{"formula": "W_2/β-Si3N4(10-10) with surface NH2 and NH densities of 4.5 and 4.5 nm⁻², respectively", "case": "lowest form found, unreacted with the surface", "xc": "HSE06+D3(BJ)//r2SCAN+rVV10", "remark": "the same calculation in r2SCAN+rVV10 missed its lab check; may include a change of the surface itself", "Eb/n relative to isolated gas-phase atoms (positive = bound) [eV]": 3.09}
{"formula": "dissociative electron ionisation of an isolated ZrF4(PH3) molecule giving neutral ZrF3(PH3), F⁺ and 2 outgoing electrons", "xc": "B2GP-PLYP-D3(BJ)//ωB97X-D3(BJ)", "remark": "not checked against measurements", "minimum energy thermochemically required for the reaction at 0 K [eV]": 24.09}
{"formula": "bare TiN(100)", "case": "reaction [C4H9O3P]H* + MoCl5 → [C4H9O3P]MoCl4* + HCl at a full inhibitor layer of butylphosphonic acid (bound by BuPO3H2 → PC4H10O3* + ½ H2; 5.6 per nm²), less one molecule per cell,, 1.78 nm² cell", "xc": "rev-vdW-DF2//r2SCAN+rVV10", "remark": "not checked against measurements; an unconfirmed saddle; the adsorbed precursor is ionized, so this holds only at about one per cell", "surface reaction barrier starting from the adsorbed state [eV]": 1.36}
{"formula": "hafnon (hafnium silicate)", "case": "missing O atom (v_{O}), net spin 0 μB at charge -2 and 1 μB at charge -3", "xc": "r2SCAN", "remark": "the spin is unsure; a lower electronic state was found; such barriers missed their lab check, and real ones can be far lower", "classical electron capture barrier at charge -2 from the configuration coordinate diagram [eV]": 0.10, "Marcus activation energy for electron capture by the defect in charge state -2 [eV]": 0.10}
{"formula": "OH-terminated α-Al2O3(0001) with a bridging-OH coverage of 15.3 per nm²", "case": "reaction O-SiMe3* + Al2Me6 → O-Al2Me5* + SiMe4 (inhibitor's displacement; following O-H* + SiMe3(NMe2) → O-SiMe3* + HNMe2; the grafted Si is bonded to one O of the surface), 1.37 nm² cell", "xc": "rev-vdW-DF2//r2SCAN+rVV10", "remark": "not checked against measurements; other bonds change too", "reaction energy ΔE, separated reactants → separated products [eV]": -0.67, "ΔE_rxn from the separated reactants to the adsorbed products, prior to desorption [eV]": -1.20, "energy required to desorb the gaseous product [eV]": 0.52}
{"formula": "fluorinated (111) facet of bixbyite In2O3 carrying 3.4 F per square nanometre", "case": "reaction In* + 3 F* + 2 HBr(g) → In vacancy + InFBr2(g) + 2 HF(g) at a top In atom (originally bonded to 3 O and 3 F), 1.78 nm² cell", "xc": "r2SCAN+rVV10", "remark": "this method missed its lab check on which materials etch", "overall reaction energy, normalised to the number of atoms removed [eV]": 4.93}
{"formula": "polar Pca2₁ Hf0.5Zr0.5O2 containing Al on 6.25% of cation sites together with compensating O-site vacancies on 1.56% of O sites", "case": "(111) film at -1% biaxial strain, one quasi-random Hf15Zr15Al2O63 cell, single domain, axis 1 the long one and 3 along the polarization as counted from fluorite", "xc": "LDA", "remark": "not checked against measurements", "elastic modulus C44 [GPa]": 77, "elastic modulus C55 [GPa]": 64, "elastic modulus C66 [GPa]": 109}
{"formula": "gas-phase reaction SiH2Cl2 + HCOOH → SiH2ClOCHO + HCl", "xc": "PW6B95-D3(BJ)//ωB97X-D3(BJ)", "remark": "the same calculation in ωB97M-V missed its lab check on activation energies", "H(TS) − H(separated reactants) at 298 K on the singlet (S = 0) surface [kJ/mol]": 60.5}
{"formula": "InGaZnO4 in a low-density amorphous state at 5.53 g/cm³", "case": "Zn atom (bonded to 4 O at 1.91 to 2.03 Å) (the lower in coupling of 2 such), defect-free, quenched sample 1", "xc": "HSE06 on r2SCAN geometries", "remark": "such values missed their lab check; a learned potential made the glass", "⁶⁷Zn NQCC (C_Q) [MHz]": -22.9}
{"formula": "the reaction Ni(PF3)4* → Ni(PF3)3* + PF3* on Al/Ni-terminated NiAl(110) precovered with 12.2 Al per nm²", "case": "1.64 nm² cell", "xc": "rev-vdW-DF2", "Ni-P bond length in the transition state (breaking bond) [Å]": 2.55, "modulus of the imaginary harmonic frequency of the transition structure on a rigid slab [cm^-1]": 85, "transition-state net Bader charge of the adsorbate [e]": -0.37, "ZPE correction to the forward barrier [eV]": -0.06}
{"formula": "pristine p(2×2)-reconstructed Si(100) with buckled dimers", "case": "surface Si atom (bonded to 3 Si, and to Cl of the adsorbate; 0.3 Å below the adsorbate-free surface's top heavy atom; one of 2 alike) beside reacted PCl3 (split into P (on Si) and 3 × Cl (on Si)), coverage 0.85 per nm²", "xc": "HSE06 ΔSCF on r2SCAN+rVV10 geometries", "remark": "its lab check passed, but had no case like this; other products may be lower", "Si 2p3/2 BE (vs. E_vac of the adsorbate-free surface, one-point calibration to experiment) [eV]": 105.15, "Si 2p3/2 chemical shift referenced to the substrate's own Si 2p3/2 line [eV]": 0.86}
{"formula": "reaction TiI4* + SiCl3* → TiI3* + SiCl3I* on Si-terminated C49-TiSi2(021) (axes a < c < b)", "xc": "harmonic transition-state theory on RPBE//rev-vdW-DF2", "remark": "the surface itself rearranges; close to its periodic image, so may depend on the cell's size; further bonds break past the saddle", "200 °C forward rate constant per site at unit coverages, log10(k/s⁻¹)": 2.0, "300 °C forward rate constant per site at unit coverages, log10(k/s⁻¹)": 3.8, "400 °C forward rate constant per site at unit coverages, log10(k/s⁻¹)": 5.2}